Calculated properties

C14 Mg2Lu(10-10) surface, 5.1 Å thick layer
functional: r²SCAN
mean distance to the nearest neighbour: 3.046 Å
distance between the film's outermost nuclei: 3.818 Å
shortest distance between two atoms: 2.866 Å

HgZn2S3(110) surface [P21, monoclinic], 7.6 Å thick layer
functional: HISS
calculated smallest direct gap: 3.275 eV

15R-SiC [R3m, rhombohedral], Zn substitutional on Si (Zn_Si) (site 3 of 5), 1/35 substitution
functional: MS1
net spin moment of the cell: 2.001 μB
largest spin moment on one atom: 0.248 μB

Nb4VRu [P4/mmm, tetragonal], Pt substitutional on Ru (Pt_Ru), 1/4 substitution
functional: r²SCAN
lattice constant a: 3.219 Å
lattice constant c: 9.606 Å
mean distance from the doped site to its 8 nearest neighbours: 2.794 Å
change in volume per atom: 0.665 %

Si2CGe [Cm], neutral Ge-on-Si antisite (site 8 of 8), 48-atom cell, from the pure elements
functional: r²SCAN
formation energy: 0.35 eV

CdSn4Se5(100) surface [I4/m, tetragonal], 4.7 Å thick layer
functional: GGA-PBEsol
surface energy: 0.38 J/m²

Hf2Sn2S7Se [Pm, monoclinic], Bi substitutional on Sn (Bi_Sn) (next to 4 S and 2 Se), 1/4 substitution
functional: r2SCAN+rVV10
remark: doubtful
substitution energy: 1.09 eV

CoNiCuSi [F-43m, cubic], Mn substitutional on Co (Mn_Co), 1/8 substitution
functional: r²SCAN
remark: doubtful
substitution energy: 0.08 eV

In6AsSb5 [Amm2], (110) surface, 8.4 Å film
functional: GGA-PBEsol
mean distance to the nearest neighbour: 2.872 Å
distance between the film's outermost nuclei: 7.103 Å
shortest distance between two atoms: 2.680 Å

ordered Sr0.8Ca0.2O [I4/m, tetragonal]
functional: MACE-MPA-0+D3(BJ) (machine-learned potential)
volume: 16.4 Å³ per atom

Co6Pd3PtNi6 [Fmm2]
functional: PET-OMat-S (machine-learned potential)
transverse speed of sound in a polycrystal: 2.911 km/s
elastic Debye temperature: 420.9 K

Ti4CO5 [P-1, triclinic], neutral Ti vacancy defect (Vac_Ti) (next to 2 C and 4 O), 30-atom supercell
functional: GGA-PBEsol
density of states within about 0.4 eV of the Fermi level: 0.246 states/eV per atom